BiSmCuO4 (I4mm, no. 107), ε_[100] = +0.8%, uniaxial; GGA-PBE; lattice constant c: 12.63 Å; density: 8.241 g/cm³; mean distance to the nearest neighbour: 2.165 Å; shortest distance from Cu to its first shell of neighbours: 1.963 Å; longest distance from Cu to its first shell of neighbours: 1.987 Å; mean transverse strain: -0.303 %